Simulation summary

| crystal | symmetry | lab value | theory | remark | maximum local magnetic moment [μB] | μ_0M_s [T] | magnitude of the spin polarization at the Fermi level [%] | ferromagnetic stabilization energy relative to the lowest competing magnetic order [meV per magnetic atom] |
|---|---|---|---|---|---|---|---|---|
| SrOsB4 | Cmmm | - | r2SCAN | the magnetic order is undecided | 0.21 | 0.00 | 0.0 | -4 |
| L12 FePd<sub>3</sub> | - | ordered moment = 2.86 μB (for Fe, ordered alloy, neutron diffraction), saturation moment per atom = 0.975 μB (Cu3Au type (L1_2)) | r2SCAN | - | 3.57 | 0.90 | 48 | 87 |